DFT results

[DFT-PBEsol] NiPt₂Ta (Pmmn, no. 59): bulk modulus B_0 = 278 GPa
[N12] Ir₅Rh₄ (Immm, no. 71): calculated E_gap = 0.0 eV
[hybrid DFT (HSE06)] LuCoH3 (Cmcm), (100) surface, 3.5 Å film (remark: doubtful: it includes the strain energy of another functional's geometry): specific surface energy = 1.0 J/m2
[DFT-PBEsol] Mn3Si (Pmmn), (001) surface, 4.2 Å film (remark: doubtful: the cells may differ in a second way, such as a distortion that only some of them made, so their differences needn't come from the stated change): film thickness measured between the outermost atomic centers = 2.605 Å
[DFT (r2SCAN)] cubic cadmium monosulfide (F4̄3m, no. 216), iron at the cadmium position (Fe_{Cd}), 1 out of 16: lattice constant a = 5.851 Å, average distance from the dopant site to its 4 nearest neighbors = 2.353 Å, atomic volume change ΔΩ/Ω_0 = -1.620 %
[DFT-PBEsol] okayamalite (B₂Ca₂O₇Si), (1 0 0) slab, film 10.6 angstroms in thickness: electron affinity = 1.3 eV
[rVV10] Se₆TiV₂ (C2/m, no. 12): lattice constant a = 16.18 Å, cell length b = 3.459 Å, c-axis length = 7.476 Å, D_calc = 5.246 g/cm^3, average nearest-neighbor distance ⟨d_NN⟩ = 2.517 Å, cell angle beta (conventional cell) = 109.3 degrees
[DFT (r2SCAN)] RhNiAl2 (P4/mmm), Pt substituting for Rh (next to 8 Al and 6 Ni), 16.7% Pt: average distance from the dopant site to its 14 nearest neighbors = 2.732 Å, atomic volume change ΔΩ/Ω_0 = 0.694 %
[DFT-PBEsol] Tl2Cr2PbO8 (R-3m), neutral Cr vacancy, 26-atom cell: calculated maximum bandgap in the neighbourhood of the Fermi energy = 1.245 eV, calculated energy separation between the highest filled and lowest empty states = 1.245 eV
[DFT-PBEsol] MnPt₂Zr, (100)-oriented film, ca. 8 Å thick, outermost manganese exchanged for cobalt: WF = 4.3 eV
[hybrid DFT (HSE06)] CuLaNiSi₂, (100)-oriented film, ~8 Å thick, indexed on the ordered crystal's axes: D(E) averaged from about 0.2 eV below to about 0.2 eV above E_F = 0.432 states/eV per atom
[DFT-PBEsol] Ba₆N₆OOs₂ (R3̄, no. 148), neutral hydrogen interstitial (Hᵢ), periodic cell with 30 atoms (remark: doubtful: the cells may be in different spin or electronic states, so their differences needn't come from the stated change): electron spin polarization in an energy window around E_F = 4.05 %, total spin magnetic moment of the cell = 0.775 μ_B, largest on-site spin moment = 0.238 μ_B